Formula; Symmetry; System; Theory; Remark; Result
wurtzite-type AlN with zinc substituted on 12.5% and silicon on 12.5% of the cation sites; -; stress-free, one quasi-random Al36Zn6Si6N48 cell; r2SCAN+rVV10; this method missed its lab check; electromechanical coupling kt² 4.7 %
clean Ru(0001); -; "reaction [C4H9S]* + Ru(dmpd)2 → dmpd* + [C4H9S]Ru(dmpd) (Ru(dmpd)2 = bis(2,4-dimethylpentadienyl)ruthenium) at a full inhibitor layer of butanethiol (bound by BuSH → C4H9S* + ½ H2; 5.7 per nm²), less one molecule per cell,, 1.57 nm² cell, gas at 10 Pa"; transition-state theory on r2SCAN+rVV10; "not checked against measurements; from a constrained structure, not a true saddle; with estimated vibrations"; "log10 of the prefactor of the reaction from the adsorbed state in s⁻¹ (250 °C) 12.3; log10 of the rate constant of the reaction from the adsorbed state in s⁻¹ (250 °C) -45.4"
amorphous SiO2 surface bearing 4.1 OH groups per nm²; -; "reaction O-H* + Hf(NMe2)4 → O-Hf(NMe2)3* + HNMe2 (Hf(NMe2)4 = tetrakis(dimethylamido)hafnium) at a full inhibitor layer of butylphosphonic acid (bound by BuPO3H2 + OH* → PC4H10O3* + H2O; 3.4 per nm²), less one molecule per cell,, 1.45 nm² cell"; HSE06-D3(BJ)//r2SCAN+rVV10; "not checked against measurements; a higher saddle may lie on the way; an unconfirmed saddle; one patch of a glass that a learned potential made; the slab has a lower form"; "transition-state energy (relative to the separated reactants) -0.94 eV; activation barrier (from the adsorbed state) 0.44 eV"
gas-phase reaction Ti(hmds)(OMe)3 → Ti(OMe)3 + hmds; -; hmds: bis(trimethylsilyl)amido; a collision-limit estimate on PBE0-D3(BJ); not checked against measurements; "log10 of an upper bound on the high-pressure rate constant in s⁻¹ (200 °C) -17.0; log10 of an upper bound on the high-pressure rate constant in s⁻¹ (300 °C) -10.0; log10 of an upper bound on the high-pressure rate constant in s⁻¹ (400 °C) -5.1"
the gas-phase dissociative ionization e⁻ + C2H5I → CH2I⁺ + CH3 + 2 e⁻; -; parent molecule: iodoethane; r2SCAN-D4//ωB97X-D3(BJ); -; thermochemical threshold energy at 0 K 11.97 eV
2H-MoSe2; P63/mmc; Ge on Mo's site; DD-RSH-CAM; -; "zero phonon line (hole capture at charge -2) 0.95 eV; relaxation energy (hole capture at charge -2) 0.06 eV; emission peak if radiative (hole capture at charge -2) 0.89 eV; emission width at 300 K (hole capture at charge -2) 0.13 eV"
polar Pca2₁ phase of HfO2 with 3.12 cat.% Ba and compensating vacancies on 1.56% of O sites; -; clamped to the polar phase's (111) plane at 0% biaxial strain, in its own lowest orientation, one quasi-random Hf31BaO63 cell; DFT-LDA; not checked against measurements; energy relative to the polar Pca21 film 0.0 meV per formula unit
CH3CHO* → CH3CO* + H* on Ni/Si-terminated NiSi(111); -; -; harmonic transition-state theory on RPBE//rev-vdW-DF2; -; "log10 of the forward rate constant in s⁻¹ (200 °C) 5.5; log10 of the forward rate constant in s⁻¹ (300 °C) 6.8; log10 of the forward rate constant in s⁻¹ (400 °C) 7.8; log10 of the backward rate constant in s⁻¹ (300 °C, per site at unit coverages) 5.7; log10 of the reaction probability per collision from the gas (300 °C) -1.0"
the C11b MoSi2(110) / one sheet of h-BN / C11b MoSi2(110) junction; -; listed from the bottom up, matched at 1:3:1 surface cells, strained by up to 2.2%, close-packed rows parallel, taking the sheet's zigzag rows; r2SCAN + Landauer transport; "this method missed its lab check on sharp joins of pure metals; an idealized interface; sensitive to the cell, as the crystal has few channels"; "specific resistance 28.0 fΩ m²; mean electron reflection probability 76.3 %; Landauer conductance per area 0.02723 ×10¹⁵ S/m²"
amorphous In-Ga oxide (In:Ga = 3:1); -; "In atom (bonded to 6 O; 2.36 Å from the defect) at an O vacancy (charge +2; the missing O was bonded to 4 In and 1 Ga; nearest metals Ga at 2.2 Å, In at 2.2 Å, In at 2.4 Å, In at 2.5 Å and In at 2.6 Å)"; r²SCAN; "such values missed their lab check, which had only other elements; a learned potential made the glass; includes a lasting rearrangement of the glass"; "quadrupole coupling C_Q of ¹¹⁵In 112 MHz; field-gradient asymmetry η 0.88"
a-YAl; -; melt-quenched, atoms at rest; r2SCAN + Kubo-Greenwood on PBEsol geometries; "this method missed its lab check on glasses; even the perfect host changes shape in PBEsol, so it may not keep this structure; a learned potential made the glass"; residual resistivity 211 μΩ cm
a-InGaZnO4 model prepared by cooling at 3 K/ps; -; "In atom (neighbours O at 2.05, 2.13, 2.14, 2.17 and 2.41 Å; nearest metal Ga at 3.05 Å; 3.35 Å from the defect) at interstitial H (charge 0; as H on metal; nearest metals Zn at 1.8 Å, Ga at 2.7 Å, Zn at 2.8 Å, Ga at 3.1 Å and Ga at 3.2 Å)"; HSE06 on r2SCAN geometries; "a learned potential made the glass; this method's Ga and In couplings were 30 to 70% too small in two measured radicals; the isotropic part lacks core polarization; this form is never the stable one in HSE06"; "isotropic ¹¹⁵In hyperfine coupling -16.3 MHz; principal ¹¹⁵In hyperfine value (smallest in size) -15.9 MHz; principal ¹¹⁵In hyperfine value (middle in size) -16.3 MHz; principal ¹¹⁵In hyperfine value (largest in size) -16.7 MHz"